Relaxed structures from a DFT study of Al substituting for Ni at the coincidence interface of Pnma NiSi(010) with two sheets of graphene

They can include metastable forms and reference structures, such as a clean host or a free molecule. Learned potentials proposed many of the starting structures, and made any amorphous part.

A periodic cell (AlNi47Si48), relaxed in r2SCAN+rVV10:
96
Lattice="10.1996 0 0 0 10.0119 0 0 0 11.1134" pbc="T T T"
Si 0.909 0.839 0.461
Si 5.997 0.839 0.475
Si 0.888 4.181 0.465
Si 5.985 4.185 0.466
Si 0.888 7.508 0.464
Si 5.986 7.503 0.465
Ni 2.504 2.52 1.034
Ni 7.582 2.556 1.035
Ni 7.582 9.133 1.035
Ni 2.505 9.17 1.034
Ni 2.492 5.846 1.053
Ni 7.597 5.844 1.065
Ni 5.049 2.503 1.74
Ni 10.156 2.487 1.744
Ni 5.052 5.844 1.739
Ni 10.143 5.843 1.744
Ni 5.049 9.184 1.74
Ni 10.156 9.199 1.743
Si 8.416 0.838 2.2
Si 3.444 0.839 2.302
Si 3.478 4.199 2.307
Si 8.555 4.179 2.334
Si 3.478 7.49 2.308
Si 8.555 7.509 2.334
Si 1.731 2.632 3.194
Si 1.607 5.844 3.25
Si 1.731 9.056 3.194
Si 6.73 2.517 3.256
Si 6.724 5.843 3.253
Si 6.731 9.17 3.256
Al 0.07 0.837 3.751
Ni 5.117 0.838 3.83
Ni 0.03 4.151 3.845
Ni 5.135 4.169 3.839
Ni 0.031 7.539 3.844
Ni 5.135 7.52 3.839
Ni 2.503 0.838 4.469
Ni 7.717 0.837 4.482
Ni 2.593 4.221 4.535
Ni 7.669 4.19 4.53
Ni 2.594 7.466 4.535
Ni 7.669 7.495 4.53
Si 4.161 2.5 5.093
Si 4.205 5.844 5.112
Si 9.283 5.844 5.103
Si 4.161 9.188 5.094
Si 9.251 2.582 5.207
Si 9.248 9.104 5.206
Si 5.993 0.838 6.008
Si 0.906 4.184 6.047
Si 5.987 4.173 6.037
Si 0.906 7.504 6.047
Si 5.987 7.516 6.037
Si 0.916 0.84 6.144
Ni 2.497 2.518 6.612
Ni 7.566 2.5 6.64
Ni 2.504 5.845 6.62
Ni 7.591 5.845 6.616
Ni 2.496 9.173 6.612
Ni 7.566 9.189 6.64
Ni 5.042 2.5 7.295
Ni 10.137 2.525 7.346
Ni 5.045 5.844 7.302
Ni 10.142 5.843 7.302
Ni 5.042 9.187 7.295
Ni 10.137 9.162 7.344
Si 3.445 0.839 7.876
Si 8.536 0.838 7.906
Si 3.447 4.177 7.884
Si 8.539 4.182 7.889
Si 3.448 7.513 7.883
Si 8.539 7.506 7.889
Si 1.635 2.51 8.822
Si 6.713 2.504 8.829
Si 1.624 5.844 8.809
Si 6.727 5.843 8.807
Si 1.635 9.178 8.82
Si 6.713 9.182 8.829
Ni 0.027 0.839 9.402
Ni 5.124 0.839 9.394
Ni 0.026 4.186 9.394
Ni 5.127 4.182 9.388
Ni 0.026 7.504 9.392
Ni 5.127 7.506 9.388
Ni 2.588 0.837 10.075
Ni 7.676 0.837 10.091
Ni 2.579 4.18 10.076
Ni 7.673 4.181 10.076
Ni 2.579 7.508 10.075
Ni 7.673 7.505 10.076
Si 4.186 9.175 10.65
Si 4.186 2.512 10.65
Si 9.28 2.517 10.655
Si 4.169 5.844 10.653
Si 9.274 5.844 10.659
Si 9.28 9.169 10.655

A periodic cell (AlC84Ni64Si65), relaxed in r2SCAN+rVV10 with the first 58 atoms held:
214
Lattice="5.0979 5.5565 0 -10.1958 11.1131 0 0.3987 -1.5391 21.9629" pbc="T T T"
C 0.135 -0.316 16.065
C -0.919 0.656 16.063
C 1.834 1.535 16.065
C -0.594 2.065 16.065
C 0.781 2.507 16.068
C -3.021 2.595 16.069
C -1.647 3.036 16.068
C 3.533 3.387 16.069
C 1.106 3.917 16.067
C -1.322 4.446 16.077
C 2.48 4.359 16.07
C 0.053 4.889 16.073
C -3.749 4.976 16.093
C -2.375 5.417 16.093
C 2.805 5.77 16.07
C -4.802 5.947 16.101
C 0.378 6.3 16.075
C 1.752 6.742 16.068
C -2.049 6.828 16.102
C -0.675 7.27 16.094
C -4.477 7.357 16.11
C -3.103 7.799 16.105
C -6.905 7.886 16.104
C -5.531 8.328 16.111
C -0.35 8.68 16.095
C -7.959 8.858 16.09
C 1.024 9.122 16.084
C -2.778 9.209 16.11
C -5.206 9.739 16.106
C -1.403 9.651 16.106
C -3.831 10.181 16.111
C -7.634 10.268 16.077
C -6.26 10.71 16.086
C -1.078 11.061 16.106
C -8.687 11.239 16.065
C -3.506 11.59 16.111
C -2.132 12.033 16.112
C -5.935 12.12 16.08
C -4.56 12.562 16.097
C -6.988 13.09 16.068
C -4.235 13.972 16.084
C -5.289 14.943 16.072
Si -0.189 -0.457 19.531
Si -2.741 3.088 19.543
Si 2.358 3.109 19.535
Si -5.304 5.098 19.546
Si -0.199 5.089 19.543
Si -2.754 8.647 19.548
Si -7.851 8.66 19.534
Si -5.306 10.656 19.54
Ni 0.627 1.664 19.604
Ni -1.927 6.532 19.612
Ni 3.173 6.527 19.611
Ni -4.482 7.213 19.619
Ni 0.625 7.204 19.621
Ni -7.029 12.102 19.615
Ni -1.935 12.096 19.614
Ni -4.481 12.772 19.607
Si -3.165 4.692 0.841
Si -5.725 6.56 0.834
Si -0.614 6.551 0.849
Si -3.174 10.25 0.831
Si -8.274 10.273 0.845
Si -5.727 12.135 0.833
Si -0.612 1.013 0.851
Ni -2.297 2.507 0.878
Ni 0.253 3.206 0.881
Si 1.931 4.716 0.851
Ni -7.406 8.073 0.869
Ni -2.302 8.057 0.864
Ni 0.251 8.745 0.871
Ni -4.856 8.752 0.864
Ni -7.404 13.638 0.881
Ni -4.854 14.325 0.868
Si 1.198 1.945 2.541
Si -1.341 3.78 2.53
Ni -4.768 5.279 2.505
Ni 0.34 5.29 2.535
Ni -2.215 5.96 2.513
Ni 2.894 5.981 2.531
Si -3.91 7.454 2.493
Si 1.202 7.47 2.522
Si -1.358 9.334 2.505
Si -6.46 9.363 2.503
Ni -9.858 10.87 2.531
Ni -4.771 10.857 2.495
Ni -7.316 11.547 2.517
Ni -2.224 11.524 2.499
Si -3.906 13.04 2.503
Si -6.448 14.919 2.523
Ni -2.326 8.045 4.146
Ni -7.409 8.081 4.141
Ni -4.864 8.737 4.139
Si -3.186 10.228 4.136
Si -0.609 1.018 4.21
Ni -2.297 2.513 4.187
Ni 0.256 3.207 4.214
Si -3.172 4.688 4.173
Si 1.946 4.723 4.21
Si -5.735 6.552 4.156
Si -0.627 6.555 4.185
Ni 0.237 8.74 4.16
Si -8.265 10.286 4.192
Si -5.712 12.141 4.161
Ni -7.389 13.654 4.192
Ni -4.846 14.33 4.161
Ni -4.791 5.255 5.802
Ni 0.337 5.29 5.838
Ni -2.247 5.964 5.825
Si -3.951 7.459 5.838
Si 1.212 7.503 5.848
Si -1.392 9.306 5.819
Si -6.421 9.367 5.79
Ni -4.761 10.857 5.806
Ni -2.264 11.506 5.761
Ni -7.285 11.567 5.839
Si -3.905 13.071 5.84
Si 1.229 1.962 5.892
Si -1.375 3.792 5.881
Si 3.805 3.793 5.874
Ni 2.89 5.997 5.885
Ni -9.848 10.885 5.87
Si -5.889 6.442 7.411
Ni -7.4 8.124 7.364
Ni 0.21 8.772 7.447
Si -0.651 1.082 7.54
Ni 2.874 2.543 7.53
Ni 0.252 3.222 7.533
Si 1.95 4.696 7.546
Si -0.625 6.58 7.455
Ni -2.376 8.03 7.458
Si -3.198 10.195 7.452
Si -8.23 10.254 7.497
Si -5.638 12.123 7.496
Ni -2.35 2.612 7.585
Si -3.239 4.807 7.603
Ni -4.887 8.666 7.564
Ni -4.809 14.29 7.58
Ni 0.429 -0.185 9.002
Ni -5.044 5.178 9.04
Ni 0.369 5.318 9.025
Ni 2.856 6.076 9.039
Si 1.222 1.902 9.12
Si -1.388 3.965 9.134
Ni -2.104 6.161 9.131
Si -4.015 7.24 9.145
Ni -4.633 10.922 9.128
Ni -7.247 11.564 9.059
Si 3.744 4.043 9.179
Si 1.071 7.461 9.207
Si -6.456 9.49 9.177
Si -3.462 13.026 9.303
Si -1.132 8.545 9.397
Ni -6.272 7.306 9.489
Si -2.23 10.802 9.564
Al -5.746 13.052 10.134
C 0.163 -0.346 12.742
C 0.488 1.063 12.734
C -1.939 1.593 12.715
C -0.565 2.035 12.72
C 2.186 2.917 12.747
C -0.241 3.445 12.722
C 1.133 3.888 12.727
C -2.667 3.974 12.731
C -1.293 4.416 12.728
C 3.885 4.77 12.745
C -3.719 4.945 12.749
C 1.458 5.297 12.722
C 2.833 5.74 12.723
C -0.968 5.825 12.737
C 0.406 6.268 12.73
C 0.731 7.678 12.738
C 2.105 8.121 12.725
C 1.862 1.505 12.752
C 3.557 3.364 12.762
C -3.394 6.354 12.762
C -2.02 6.796 12.755
C -5.819 6.884 12.788
C -4.446 7.326 12.779
C -6.873 7.856 12.792
C -1.695 8.206 12.771
C -0.321 8.649 12.761
C -4.121 8.735 12.784
C -2.748 9.177 12.789
C -6.549 9.265 12.782
C -5.174 9.706 12.784
C -8.977 9.796 12.761
C 0.005 10.059 12.765
C -7.603 10.236 12.77
C -2.422 10.588 12.796
C -1.047 11.031 12.79
C -4.848 11.114 12.791
C -7.283 11.644 12.77
C -3.475 11.561 12.804
C -5.905 12.084 12.777
C -3.149 12.97 12.8
C -5.579 13.502 12.76
C -4.198 13.945 12.782
Si 1.61 0.405 21.149
Si -0.928 2.23 21.147
Si -3.484 5.939 21.139
Si 1.619 5.94 21.148
Si -6.043 7.803 21.145
Si -0.934 7.794 21.146
Si -3.489 11.51 21.142
Si -6.034 13.361 21.147
Ni -4.371 3.759 21.152
Ni 0.73 3.761 21.154
Ni -1.819 4.416 21.158
Ni 3.286 4.428 21.159
Ni -9.47 9.331 21.154
Ni -4.38 9.326 21.153
Ni -6.926 9.988 21.154
Ni -1.827 9.98 21.152

A periodic cell (AlC84Ni64Si65), relaxed in r2SCAN+rVV10 with the first 58 atoms held:
214
Lattice="5.0979 5.5565 0 -10.1958 11.1131 0 0.3987 -1.5391 21.9629" pbc="T T T"
C 0.135 -0.316 16.065
C -0.919 0.656 16.063
C 1.834 1.535 16.065
C -0.594 2.065 16.065
C 0.781 2.507 16.068
C -3.021 2.595 16.069
C -1.647 3.036 16.068
C 3.533 3.387 16.069
C 1.106 3.917 16.067
C -1.322 4.446 16.077
C 2.48 4.359 16.07
C 0.053 4.889 16.073
C -3.749 4.976 16.093
C -2.375 5.417 16.093
C 2.805 5.77 16.07
C -4.802 5.947 16.101
C 0.378 6.3 16.075
C 1.752 6.742 16.068
C -2.049 6.828 16.102
C -0.675 7.27 16.094
C -4.477 7.357 16.11
C -3.103 7.799 16.105
C -6.905 7.886 16.104
C -5.531 8.328 16.111
C -0.35 8.68 16.095
C -7.959 8.858 16.09
C 1.024 9.122 16.084
C -2.778 9.209 16.11
C -5.206 9.739 16.106
C -1.403 9.651 16.106
C -3.831 10.181 16.111
C -7.634 10.268 16.077
C -6.26 10.71 16.086
C -1.078 11.061 16.106
C -8.687 11.239 16.065
C -3.506 11.59 16.111
C -2.132 12.033 16.112
C -5.935 12.12 16.08
C -4.56 12.562 16.097
C -6.988 13.09 16.068
C -4.235 13.972 16.084
C -5.289 14.943 16.072
Si -0.189 -0.457 19.531
Si -2.741 3.088 19.543
Si 2.358 3.109 19.535
Si -5.304 5.098 19.546
Si -0.199 5.089 19.543
Si -2.754 8.647 19.548
Si -7.851 8.66 19.534
Si -5.306 10.656 19.54
Ni 0.627 1.664 19.604
Ni -1.927 6.532 19.612
Ni 3.173 6.527 19.611
Ni -4.482 7.213 19.619
Ni 0.625 7.204 19.621
Ni -7.029 12.102 19.615
Ni -1.935 12.096 19.614
Ni -4.481 12.772 19.607
Si -0.615 1.012 0.847
Si -3.167 4.691 0.839
Si 1.93 4.715 0.849
Si -5.724 6.562 0.834
Si -0.618 6.553 0.844
Si -8.273 10.275 0.845
Si -3.174 10.251 0.832
Si -5.725 12.136 0.832
Ni -2.301 2.506 0.877
Ni 0.25 3.205 0.879
Ni -7.406 8.076 0.88
Ni -2.303 8.058 0.861
Ni 0.249 8.746 0.868
Ni -4.855 8.754 0.863
Ni -7.404 13.637 0.879
Ni -4.852 14.325 0.866
Si 1.192 1.939 2.534
Si -1.351 3.78 2.526
Ni -4.767 5.278 2.502
Ni 0.332 5.288 2.527
Ni -2.217 5.96 2.512
Ni 2.89 5.98 2.531
Si -3.908 7.456 2.491
Si 1.197 7.47 2.519
Si -1.358 9.336 2.503
Si -6.451 9.374 2.499
Ni -9.859 10.868 2.525
Ni -4.766 10.864 2.498
Ni -7.315 11.549 2.517
Ni -2.224 11.525 2.499
Si -3.912 13.045 2.512
Si -6.444 14.917 2.518
Ni -2.327 8.047 4.147
Ni -7.394 8.083 4.121
Ni -4.858 8.739 4.143
Si -3.186 10.234 4.142
Si -0.61 1.007 4.211
Ni -2.303 2.511 4.184
Ni 0.24 3.2 4.202
Si -3.171 4.688 4.177
Si 1.93 4.709 4.19
Si -5.722 6.552 4.152
Si -0.636 6.552 4.181
Ni 0.233 8.741 4.159
Si -8.272 10.295 4.196
Si -5.71 12.141 4.17
Ni -7.396 13.65 4.172
Ni -4.85 14.337 4.176
Ni -4.785 5.257 5.808
Ni 0.31 5.279 5.833
Ni -2.243 5.949 5.845
Ni 2.868 6.004 5.845
Si -3.933 7.459 5.837
Si 1.195 7.506 5.845
Si -1.386 9.3 5.822
Si -6.415 9.378 5.778
Ni -4.754 10.869 5.84
Ni -2.233 11.498 5.761
Ni -7.286 11.585 5.828
Si -3.857 13.042 5.798
Si 1.211 1.957 5.886
Si -1.389 3.763 5.9
Si 3.768 3.786 5.878
Ni -9.868 10.895 5.904
Si 1.925 4.684 7.437
Si -5.867 6.476 7.413
Ni -7.375 8.144 7.371
Ni -4.743 14.332 7.387
Si -0.612 6.556 7.485
Ni -2.366 8.034 7.473
Ni -4.872 8.688 7.54
Ni 0.202 8.764 7.455
Si -3.173 10.201 7.456
Si -8.195 10.289 7.475
Si -5.66 12.193 7.516
Si -0.703 1.055 7.565
Ni 2.794 2.536 7.55
Ni -2.381 2.591 7.619
Ni 0.215 3.158 7.562
Si -3.266 4.813 7.626
Si -1.424 3.986 9.132
Ni -5.088 5.195 9.051
Ni 0.417 5.243 9.065
Ni 2.829 5.98 9.066
Ni -2.11 6.173 9.143
Ni -4.591 10.975 9.088
Ni -7.266 11.537 9.054
Si -4.042 7.257 9.164
Si 1.056 7.435 9.22
Si -6.379 9.505 9.197
Si -3.538 13.065 9.239
Si 1.224 1.877 9.264
Al 5.141 4.816 9.277
Si -1.124 8.553 9.412
Ni -6.33 7.314 9.506
Ni -5.696 13.505 9.485
Si 2.691 3.811 9.631
Si -2.259 10.804 9.613
C 0.177 -0.33 12.749
C -1.926 1.609 12.744
C -0.551 2.052 12.746
C -2.654 3.99 12.748
C 2.119 8.137 12.748
C 0.502 1.081 12.751
C 1.877 1.522 12.762
C 2.2 2.932 12.776
C 3.575 3.375 12.775
C -0.227 3.461 12.754
C 1.147 3.904 12.768
C -1.28 4.433 12.752
C 3.899 4.785 12.765
C -3.707 4.962 12.758
C 1.471 5.313 12.762
C -0.955 5.842 12.757
C 2.846 5.756 12.756
C 0.419 6.284 12.758
C -3.382 6.371 12.766
C -2.008 6.813 12.764
C -5.808 6.9 12.779
C -4.434 7.343 12.775
C 0.744 7.694 12.758
C -6.861 7.872 12.772
C -1.684 8.223 12.776
C -0.308 8.666 12.771
C -4.11 8.752 12.775
C -2.736 9.194 12.785
C -6.537 9.282 12.762
C -5.162 9.724 12.765
C -8.964 9.811 12.752
C 0.016 10.076 12.77
C -7.589 10.254 12.752
C -2.411 10.605 12.787
C -1.035 11.047 12.787
C -4.838 11.135 12.765
C -3.465 11.578 12.783
C -7.266 11.664 12.752
C -5.891 12.105 12.754
C -3.139 12.986 12.775
C -5.566 13.516 12.759
C -4.191 13.958 12.763
Si 1.61 0.403 21.148
Si -0.929 2.231 21.146
Ni -4.371 3.76 21.149
Si -3.485 5.94 21.139
Si 1.618 5.94 21.147
Si -6.043 7.802 21.147
Si -0.935 7.795 21.144
Si -3.488 11.511 21.144
Si -6.034 13.361 21.147
Ni 0.73 3.761 21.154
Ni -1.82 4.417 21.157
Ni 3.285 4.428 21.156
Ni -9.469 9.331 21.152
Ni -4.38 9.326 21.151
Ni -6.925 9.988 21.153
Ni -1.828 9.981 21.156

A periodic cell (AlC84Ni64Si65), relaxed in r2SCAN+rVV10 with the first 58 atoms held:
214
Lattice="5.0979 5.5565 0 -10.1958 11.1131 0 0.3987 -1.5391 21.9629" pbc="T T T"
C 0.135 -0.316 16.065
C -0.919 0.656 16.063
C 1.834 1.535 16.065
C -0.594 2.065 16.065
C 0.781 2.507 16.068
C -3.021 2.595 16.069
C -1.647 3.036 16.068
C 3.533 3.387 16.069
C 1.106 3.917 16.067
C -1.322 4.446 16.077
C 2.48 4.359 16.07
C 0.053 4.889 16.073
C -3.749 4.976 16.093
C -2.375 5.417 16.093
C 2.805 5.77 16.07
C -4.802 5.947 16.101
C 0.378 6.3 16.075
C 1.752 6.742 16.068
C -2.049 6.828 16.102
C -0.675 7.27 16.094
C -4.477 7.357 16.11
C -3.103 7.799 16.105
C -6.905 7.886 16.104
C -5.531 8.328 16.111
C -0.35 8.68 16.095
C -7.959 8.858 16.09
C 1.024 9.122 16.084
C -2.778 9.209 16.11
C -5.206 9.739 16.106
C -1.403 9.651 16.106
C -3.831 10.181 16.111
C -7.634 10.268 16.077
C -6.26 10.71 16.086
C -1.078 11.061 16.106
C -8.687 11.239 16.065
C -3.506 11.59 16.111
C -2.132 12.033 16.112
C -5.935 12.12 16.08
C -4.56 12.562 16.097
C -6.988 13.09 16.068
C -4.235 13.972 16.084
C -5.289 14.943 16.072
Si -0.189 -0.457 19.531
Si -2.741 3.088 19.543
Si 2.358 3.109 19.535
Si -5.304 5.098 19.546
Si -0.199 5.089 19.543
Si -2.754 8.647 19.548
Si -7.851 8.66 19.534
Si -5.306 10.656 19.54
Ni 0.627 1.664 19.604
Ni -1.927 6.532 19.612
Ni 3.173 6.527 19.611
Ni -4.482 7.213 19.619
Ni 0.625 7.204 19.621
Ni -7.029 12.102 19.615
Ni -1.935 12.096 19.614
Ni -4.481 12.772 19.607
Si -3.162 4.695 0.84
Si -5.725 6.57 0.833
Si -0.615 6.559 0.84
Si -8.275 10.278 0.85
Si -3.177 10.257 0.836
Si -5.728 12.132 0.839
Si -0.611 1.01 0.853
Ni -2.294 2.508 0.875
Ni 0.254 3.204 0.876
Si 1.938 4.713 0.852
Ni -7.408 8.078 0.878
Ni -2.301 8.063 0.867
Ni 0.253 8.749 0.867
Ni -4.858 8.759 0.867
Ni -7.404 13.635 0.884
Ni -4.853 14.324 0.87
Si 1.197 1.939 2.54
Si -1.336 3.781 2.526
Ni -4.766 5.287 2.496
Ni 0.344 5.289 2.519
Ni -2.209 5.967 2.51
Ni 2.896 5.975 2.541
Si -3.905 7.464 2.498
Si 1.209 7.473 2.514
Si -1.355 9.344 2.505
Si -6.462 9.37 2.51
Ni -9.86 10.865 2.534
Ni -4.772 10.864 2.508
Ni -7.318 11.547 2.531
Ni -2.226 11.533 2.503
Si -3.915 13.046 2.515
Si -6.448 14.907 2.533
Ni -7.41 8.091 4.146
Ni -2.313 8.059 4.148
Ni -4.861 8.753 4.144
Si -3.18 10.242 4.145
Si -0.598 1.005 4.222
Ni -2.288 2.507 4.181
Ni 0.259 3.199 4.212
Si -3.169 4.684 4.152
Si 1.935 4.714 4.205
Si -5.725 6.564 4.151
Si -0.612 6.559 4.173
Ni 0.243 8.745 4.153
Si -8.277 10.295 4.212
Si -5.719 12.146 4.179
Ni -7.404 13.648 4.211
Ni -4.855 14.332 4.177
Ni -4.765 5.275 5.802
Ni -2.237 5.97 5.79
Si -3.942 7.472 5.823
Si 1.222 7.508 5.841
Si -1.364 9.333 5.819
Si -6.422 9.376 5.8
Ni -4.763 10.875 5.822
Ni -2.244 11.528 5.757
Si 1.185 1.967 5.947
Si -1.339 3.79 5.857
Si 3.787 3.77 5.9
Ni 0.334 5.287 5.855
Ni 2.882 5.98 5.866
Ni -9.867 10.878 5.907
Ni -7.302 11.576 5.864
Si -3.896 13.078 5.854
Si -5.865 6.455 7.415
Si -0.648 6.678 7.351
Ni -7.379 8.126 7.394
Ni -2.391 8.079 7.427
Si -3.188 10.224 7.433
Ni -2.304 2.571 7.479
Si 1.897 4.656 7.479
Ni -4.873 8.681 7.54
Ni 0.27 8.789 7.461
Si -8.2 10.258 7.524
Si -5.648 12.135 7.53
Ni -4.796 14.331 7.537
Si -0.683 0.992 7.622
Ni 2.823 2.526 7.586
Si -3.16 4.827 7.577
Ni 0.19 3.188 7.693
Ni -5.008 5.153 9.018
Ni 2.623 6.038 9.044
Ni 0.441 -0.297 9.068
Ni -1.996 6.235 9.104
Si -4.004 7.233 9.127
Ni -4.589 10.902 9.111
Ni -7.207 11.487 9.098
Si 1.244 1.78 9.168
Si 3.675 4.061 9.163
Si -6.384 9.434 9.232
Si -1.632 3.912 9.315
Si -3.456 12.957 9.276
Al 0.347 5.461 9.414
Si 1.485 8.008 9.424
Si -1.006 8.436 9.415
Ni -6.282 7.234 9.521
Si -2.188 10.694 9.582
Ni -5.603 13.228 9.595
C 0.107 -0.361 12.695
C 0.431 1.049 12.702
C 1.806 1.491 12.699
C -1.997 1.578 12.734
C -0.622 2.02 12.719
C 2.13 2.901 12.7
C 3.504 3.345 12.692
C -0.298 3.43 12.735
C 1.077 3.872 12.719
C 3.83 4.754 12.702
C 1.402 5.282 12.732
C 2.778 5.725 12.72
C -6.607 9.252 12.743
C -9.035 9.781 12.702
C -7.66 10.223 12.714
C -4.908 11.104 12.739
C -7.337 11.632 12.701
C -5.961 12.074 12.702
C -3.209 12.956 12.749
C -5.636 13.485 12.685
C -4.26 13.928 12.711
C -2.725 3.96 12.778
C -1.351 4.402 12.767
C -3.777 4.931 12.784
C -1.027 5.812 12.775
C -3.453 6.341 12.787
C 0.348 6.255 12.762
C -2.079 6.783 12.789
C -5.879 6.871 12.779
C -4.504 7.313 12.783
C 0.674 7.665 12.779
C -6.932 7.843 12.76
C 2.049 8.107 12.768
C -1.754 8.193 12.794
C -0.379 8.636 12.792
C -4.18 8.722 12.776
C -2.806 9.164 12.791
C -5.232 9.694 12.753
C -0.054 10.046 12.789
C -2.481 10.575 12.785
C -1.105 11.018 12.793
C -3.534 11.548 12.765
Si 1.612 0.402 21.146
Si -0.928 2.233 21.145
Si -3.484 5.945 21.143
Si 1.62 5.94 21.147
Si -6.044 7.803 21.148
Si -0.936 7.797 21.145
Si -3.49 11.511 21.145
Ni -4.371 3.763 21.153
Ni 0.733 3.761 21.154
Ni -1.82 4.42 21.156
Ni 3.287 4.426 21.16
Ni -9.469 9.329 21.155
Ni -4.381 9.328 21.152
Ni -6.925 9.987 21.154
Ni -1.828 9.983 21.156
Si -6.034 13.358 21.15

A periodic cell (AlC84Ni64Si65), relaxed in r2SCAN+rVV10 with the first 58 atoms held:
214
Lattice="5.0979 5.5565 0 -10.1958 11.1131 0 0.3987 -1.5391 21.9629" pbc="T T T"
C 0.135 -0.316 16.065
C -0.919 0.656 16.063
C 1.834 1.535 16.065
C -0.594 2.065 16.065
C 0.781 2.507 16.068
C -3.021 2.595 16.069
C -1.647 3.036 16.068
C 3.533 3.387 16.069
C 1.106 3.917 16.067
C -1.322 4.446 16.077
C 2.48 4.359 16.07
C 0.053 4.889 16.073
C -3.749 4.976 16.093
C -2.375 5.417 16.093
C 2.805 5.77 16.07
C -4.802 5.947 16.101
C 0.378 6.3 16.075
C 1.752 6.742 16.068
C -2.049 6.828 16.102
C -0.675 7.27 16.094
C -4.477 7.357 16.11
C -3.103 7.799 16.105
C -6.905 7.886 16.104
C -5.531 8.328 16.111
C -0.35 8.68 16.095
C -7.959 8.858 16.09
C 1.024 9.122 16.084
C -2.778 9.209 16.11
C -5.206 9.739 16.106
C -1.403 9.651 16.106
C -3.831 10.181 16.111
C -7.634 10.268 16.077
C -6.26 10.71 16.086
C -1.078 11.061 16.106
C -8.687 11.239 16.065
C -3.506 11.59 16.111
C -2.132 12.033 16.112
C -5.935 12.12 16.08
C -4.56 12.562 16.097
C -6.988 13.09 16.068
C -4.235 13.972 16.084
C -5.289 14.943 16.072
Si -0.189 -0.457 19.531
Si -2.741 3.088 19.543
Si 2.358 3.109 19.535
Si -5.304 5.098 19.546
Si -0.199 5.089 19.543
Si -2.754 8.647 19.548
Si -7.851 8.66 19.534
Si -5.306 10.656 19.54
Ni 0.627 1.664 19.604
Ni -1.927 6.532 19.612
Ni 3.173 6.527 19.611
Ni -4.482 7.213 19.619
Ni 0.625 7.204 19.621
Ni -7.029 12.102 19.615
Ni -1.935 12.096 19.614
Ni -4.481 12.772 19.607
Si -3.162 4.685 0.839
Si -0.612 6.545 0.849
Si -5.729 6.562 0.83
Si -3.171 10.245 0.826
Si -8.28 10.277 0.842
Si -5.73 12.143 0.826
Si -0.615 1.011 0.852
Ni -2.3 2.502 0.878
Ni 0.249 3.205 0.878
Si 1.928 4.717 0.851
Ni -7.409 8.075 0.871
Ni -2.298 8.052 0.859
Ni 0.252 8.739 0.869
Ni -4.855 8.751 0.862
Ni -7.409 13.639 0.883
Ni -4.858 14.328 0.872
Si 1.187 1.947 2.543
Si -1.342 3.767 2.537
Ni -4.767 5.271 2.493
Ni 0.337 5.282 2.537
Ni -2.212 5.95 2.513
Ni 2.89 5.978 2.536
Si -3.903 7.445 2.481
Si 1.2 7.468 2.527
Si -1.356 9.332 2.5
Si -6.46 9.377 2.49
Ni -9.864 10.871 2.532
Ni -4.769 10.864 2.478
Ni -2.227 11.523 2.492
Ni -7.319 11.554 2.509
Si -3.913 13.044 2.507
Si -6.451 14.918 2.527
Si -5.731 6.545 4.136
Ni -2.326 8.041 4.135
Ni -7.399 8.087 4.119
Ni -4.859 8.742 4.108
Si -3.195 10.235 4.13
Si -0.613 1.016 4.218
Ni -2.302 2.502 4.203
Ni 0.249 3.202 4.226
Si -3.172 4.67 4.169
Si 1.935 4.722 4.218
Si -0.629 6.545 4.186
Ni 0.227 8.728 4.168
Si -8.267 10.3 4.184
Si -5.713 12.137 4.161
Ni -7.401 13.654 4.185
Ni -4.849 14.336 4.169
Si -6.413 9.398 5.748
Ni -2.245 11.502 5.747
Ni -4.796 5.23 5.781
Ni -2.243 5.939 5.822
Si -3.938 7.424 5.777
Si -1.428 9.312 5.821
Ni -7.279 11.593 5.83
Si -3.873 13.044 5.79
Si 1.216 1.961 5.919
Si -1.365 3.749 5.917
Si 3.75 3.8 5.872
Ni 0.314 5.276 5.854
Ni 2.871 5.99 5.905
Si 1.201 7.499 5.862
Ni -9.854 10.896 5.857
Ni -4.754 10.879 5.853
Ni -7.372 8.135 7.293
Ni -4.761 14.373 7.331
Si -5.851 6.484 7.368
Ni -4.884 8.652 7.433
Ni 0.179 8.775 7.432
Si 1.876 4.695 7.545
Si -0.664 6.591 7.461
Ni -2.412 8.045 7.46
Si -3.23 10.221 7.479
Si -8.154 10.31 7.512
Si -5.633 12.199 7.501
Si -0.653 0.935 7.629
Ni -2.346 2.575 7.603
Ni 2.834 2.562 7.602
Ni 0.243 3.117 7.645
Si -3.256 4.775 7.584
Ni -5.031 5.226 9.015
Ni 0.309 5.334 9.03
Si 1.217 1.667 9.143
Si -1.427 3.972 9.132
Ni 2.754 6.097 9.062
Ni -2.183 6.155 9.108
Si -4.076 7.322 9.14
Ni -9.742 10.608 9.123
Ni -7.121 11.528 9.131
Si 0.989 7.494 9.226
Si -6.216 9.488 9.154
Si 3.484 4.076 9.322
Si -3.382 13.869 9.347
Si -1.177 8.583 9.383
Ni -5.491 13.404 9.448
Ni -6.355 7.3 9.459
Si -2.244 10.793 9.557
Al -4.648 11.328 10.047
C 0.201 -0.283 12.747
C 0.525 1.126 12.732
C 1.899 1.569 12.747
C -1.902 1.654 12.714
C -0.528 2.097 12.716
C -2.955 2.626 12.725
C 2.224 2.978 12.739
C -0.203 3.507 12.717
C 1.171 3.95 12.721
C -2.63 4.035 12.731
C -1.256 4.478 12.726
C 3.924 4.831 12.743
C 1.496 5.359 12.72
C 2.87 5.802 12.721
C -0.931 5.887 12.737
C 0.443 6.33 12.73
C 0.768 7.739 12.74
C 3.599 3.422 12.76
C -3.682 5.006 12.754
C -3.357 6.415 12.767
C -5.784 6.946 12.803
C -1.984 6.858 12.758
C -4.41 7.387 12.791
C -6.836 7.918 12.807
C -1.658 8.268 12.779
C -0.284 8.711 12.769
C -4.085 8.796 12.798
C -2.71 9.24 12.805
C -6.514 9.327 12.797
C -5.14 9.765 12.796
C -8.941 9.858 12.771
C 0.042 10.12 12.774
C -7.567 10.3 12.778
C -2.383 10.65 12.822
C -1.01 11.092 12.807
C -4.814 11.182 12.784
C -3.434 11.626 12.821
C -7.244 11.711 12.77
C -5.873 12.158 12.791
C -3.114 13.034 12.816
C -5.544 13.565 12.789
C -4.168 14.006 12.799
Si 1.609 0.405 21.148
Si -0.929 2.228 21.147
Si -3.485 5.937 21.138
Si 1.618 5.937 21.146
Si -6.044 7.804 21.145
Si -0.933 7.794 21.143
Ni -6.927 9.989 21.15
Si -3.49 11.513 21.145
Si -6.036 13.36 21.149
Ni -4.37 3.758 21.153
Ni 0.73 3.758 21.152
Ni -1.819 4.414 21.158
Ni 3.286 4.427 21.158
Ni -9.472 9.331 21.154
Ni -4.38 9.327 21.154
Ni -1.829 9.981 21.15
